Computed values

Li2MgZnAs2 (P-4m2) was studied in DFT (PBEsol), where its bulk elastic modulus equals 42 GPa.
Within DFT (PBEsol), trigonal MoHfCN (P31m) is found to have a bulk elastic modulus of 264 GPa.